HSE06 hybrid DFT run on ZnGaInO4 [P2/m], Ir incorporated on the Ga sublattice (Ir_{Ga}), Ga and Zn ordered in rows, charge +3, spin 1/2, about Cs symmetry, nucleus: Zn with 4 O at 1.92 to 2.22 Å, 3.46 Å from the atom with the most spin, mean of 2 alike (remark: the isotropic part lacks core polarization) finished: ⁶⁷Zn isotropic hyperfine interaction A_iso = -1.17 MHz, ⁶⁷Zn dipolar hyperfine coupling T (A∥ = a_iso + 2T) = 0.10 MHz
RPBE//r2SCAN+rVV10 run on (101) surface of α-cristobalite SiO2 with a single-silanol density of 4.9 nm⁻², etch step (*O)GeF3 + HCl(g) → *OH + GeClF3(g) (HCl breaking the last Ge-O back bond; once the site has reacted with 2 HF; Ge in place of the reacting Si atom; the site also has a dative bond to *OH), A_cell = 1.63 nm² (remark: not checked against measurements) finished: E_ads = E(surface + reactant) − E(surface) − E(reactant) = -0.04 eV, energy of the separated products relative to the separated reactants = -0.83 eV, energy of the separated products relative to the separated reactants for the best site found = -0.96 eV, reaction energy from separated reactants to adsorbed products = -0.79 eV